formula & symmetry & system & functional & remark & result \\
\hline
FeSeS & Pmn2$_1$ & - & HSE06 & - & electronic permittivity 11.4; refractive index 3.37; birefringence 0.461; reflectance below the gap 0.294; electronic polarisability 8.31 Å³ per formula unit \\
AgLaCa$_2$Se$_4$ & P2/m & - & HSE06 with spin–orbit coupling & - & undoped Seebeck coefficient with scattering by density of states (900 K) -936 μV/K \\
Sc$_2$ZnGeO$_6$ & R3 & - & r2SCAN & - & mean on site force constant (Zn) 141 N/m; mean on site force constant (Sc) 257 N/m; mean on site force constant (Ge) 393 N/m; mean on site force constant (O) 214 N/m \\
Zn2Sn2Sb3As & C2 & - & HSE06 with spin–orbit coupling & - & undoped Seebeck coefficient (best conducting, 300 K) -251 μV/K; undoped Seebeck coefficient (best conducting, 600 K) -141 μV/K; undoped Seebeck coefficient (best conducting, 900 K) -107 μV/K; undoped Seebeck coefficient (second, 300 K) -439 μV/K; undoped Seebeck coefficient (second, 600 K) -222 μV/K; undoped Seebeck coefficient (second, 900 K) -151 μV/K \\
RuSrO$_3$ & C2/m & at 300 kelvin & r2SCAN & - & frequency below which heat is carried (50%) 79 cm-1; frequency below which heat is carried (90%) 216 cm-1 \\
Ba3CrN3 & P63/m & electrons & r²SCAN with spin–orbit coupling & The undoped crystal's own electrons and holes change the coefficient by 10 μV/K or more up to 10²⁰ per cm³ at 300 K, up to 10²¹ at 600 K and up to 10²¹ at 900 K, and the second set's often at heavier doping and lower temperature too. Those values hang on the overlap, and on giving electrons and holes the same relaxation time. r2SCAN can close a real gap. HSE06 gives these bands no gap & Seebeck coefficient at 600 K (doping 1e+18 per cm³) -21 μV/K; Seebeck coefficient at 600 K (doping 1e+19 per cm³) -21 μV/K; Seebeck coefficient at 600 K (doping 1e+20 per cm³) -21 μV/K; Seebeck coefficient at 600 K (doping 1e+21 per cm³) -6 μV/K \\
BaMnSe$_2$O$_8$ & R$\bar{3}$ & - & r²SCAN+U & - & rms displacement at 298 K (O, c) 0.127 Å; rms displacement at 298 K (O, perpendicular to c) 0.111 Å \\
PdPb$_2$Cl$_6$ & P2$_1$/c & CB electrons & HSE06 with spin–orbit coupling & The electrons are so heavy that they may hop rather than move in bands, which the calculation assumes & highest power factor over relaxation time (300 K) 8.1 ×10¹⁰ W/(m K² s); highest power factor over relaxation time (600 K) 6.1 ×10¹⁰ W/(m K² s); highest power factor over relaxation time (900 K) 4.5 ×10¹⁰ W/(m K² s) \\